DFT results

Rb2SiSe3 in C2/m | r²SCAN+rVV10 | minimum silicon–selenium bond distance d_min: 2.22 Å | minimum rubidium–selenium bond distance d_min: 3.36 Å